DFT results

the Σ51 (117)[1-10] symmetric tilt grain boundary in fcc Cu (pulled along its normal at 0 K with the lateral lattice held, 48-site bicrystal 2.5 Å across at its narrowest with boundaries 12 Å apart, 450 eV cutoff, strain counted from the clean bicrystal's length, tension positive) was studied in r²SCAN, where its tensile stress at 0% strain equals -0.2 GPa, its tensile stress at 3% strain equals 5.2 GPa, its tensile stress at 6% strain equals 9.6 GPa, its tensile stress at 9% strain equals 13.4 GPa, its tensile stress at 12% strain equals 16.3 GPa and its tensile stress at 15% strain equals 16.7 GPa.
Within PBEsol, the (20-21)[1-210] symmetric tilt grain boundary in hcp Ru (loaded normal to the GB at 0 K, lateral dimensions fixed, 44-site bicrystal, minimum width 2.7 Å, GB spacing 13 Å, 450 eV cutoff, strain relative to the clean bicrystal length, tension positive) is found to have a tensile stress at 0% strain of 0.1 GPa, a tensile stress at 3% strain of 15.9 GPa, a tensile stress at 6% strain of 27.8 GPa, a tensile stress at 9% strain of 36.1 GPa, a tensile stress at 12% strain of 39.3 GPa and a tensile stress at 12.75% strain of 39.3 GPa.